compound & system & method & remark & shortest interatomic distance from Pt [Å] \\
\hline
an extra Pt atom in organosilicate glass (SiCOH) with CH2 as a quarter of its bridges & charge +1, mean over cells' lowest sites & r2SCAN & this method missed its lab check; the glass is a bond-switching model & 1.92 \\
single interstitial Pt atom in a-Si3N4 & q = -1, average of the lowest-energy sites of the cells & r2SCAN & this method missed its lab check; a learned potential made the glass; the guest binds to a flaw of the glass in some cells; charge or spin leaves the guest in some cells & 2.11 \\